{"compound": "K3Mg2SbO6", "space_group": "C2/m", "method": "DFT-r2SCAN", "formation enthalpy [eV atom⁻¹]": -2.13}
{"compound": "YFeC2", "space_group": "Amm2", "method": "DFT-r2SCAN", "shortest C–C bond length [Å]": 1.41, "nearest-neighbour bond length d(Fe–C) [Å]": 1.91, "nearest-neighbour bond length d(Y–C) [Å]": 2.60}
{"compound": "Li2HfTiRh2Ge2", "space_group": "P-4m2", "method": "r2SCAN shifted to the HSE06 gap", "n(E ⊥ c) at 589 nm": 5.15, "refractive index n in the crystallographic c direction at λ = 589 nm": 5.03}
{"compound": "InGa5Sn4", "space_group": "P4/mmm", "method": "DFT-r2SCAN", "unscreened Drude plasma frequency ħω_p [eV]": 10.37, "minimum Drude plasma frequency over polarization directions [eV]": 10.23, "lowest bulk plasmon energy [eV]": 13.21, "−ε_1/ε_2 at 633 nm": 2.1, "absorptance averaged over the solar spectrum in the opaque limit [%]": 9, "visible light transmittance of a 10 nm film [%]": 11}
{"compound": "CsLiSi2O5", "space_group": "P21", "method": "r2SCAN shifted to the HSE06 gap", "refractive index n (λ → ∞)": 1.60, "ε_∞": 2.55, "589 nm refractive index": 1.61, "double refraction at long wavelengths": 0.009, "refractive-index anisotropy at 589 nm": 0.009, "ν_d": 74}
{"compound": "Rb2NaInCl6", "space_group": "P21/c", "method": "r2SCAN+rVV10", "energy above hull (E_hull) [meV/atom]": 0.0, "cohesive energy [eV atom⁻¹]": 3.33, "ρ [g/cm^3]": 3.15}
{"compound": "K2CaMgH6", "space_group": "Fm-3m", "method": "DFT-HSE06", "theoretical band-gap energy [eV]": 4.36}
{"compound": "Ca5Rh2Au", "space_group": "I4/mcm", "method": "DFT-r2SCAN", "average Bader volume of Ca [Å3]": 16.4, "average Bader volume of Rh [Å3]": 37.4, "average Bader volume of Au [Å3]": 49.1}